First-principles data

Task: estimate the PBE result for tetragonal HfO2 (remark: doubtful: it includes the strain energy of another functional's geometry).
Answer: energy difference ΔE with respect to the Pca21 phase 27.78 meV/atom